Calculated properties

aqueous conversion of [Bi(H2PO4)(H2O)7]²⁺ (square antiprismatic, singlet, ligand bound by 1 phosphoryl O, protonated at phosphoryl O ×2) to [Bi(H2PO4)(H2O)5]²⁺ (pentagonal pyramidal, singlet, ligand bound by 1 phosphoryl O, protonated at phosphoryl O ×2), balanced by liquid water; ligand, in any protonation state: phosphate by PBE0-D3(BJ)/SMD//B3LYP-D4 with no outer waters (remark: not checked against measurements) => ΔG°(25 °C) 3.7 kJ mol⁻¹
oxygen interstitial (O_i) in amorphous In-Zn oxide with In:Zn = 1:3, charge -2, as an oxide ion, with O bonded to Zn at 2.04 Å, In at 2.10 Å, Zn at 2.15 Å, In at 2.16 Å by r2SCAN (remark: a learned potential made the glass) => highest harmonic wavenumber of the defect with the host atoms frozen 506 cm⁻¹, net Bader charge of that oxygen atom -1.27 e